Calculations on Pd3NiCu2B (space group Fd-3m) with GGA-PBE yield a unit cell dimension a of 11.20 angstrom.